HISS gives the point defect Hf_i in baddeleyite-type HfO2 (spin magnetic moments of 0 and 1 μB in charge states +4 and +3, respectively) (remark: an unsure charge correction; such values missed their lab check) an emission width at 0 K (electron capture at charge +4) of 0.51 eV.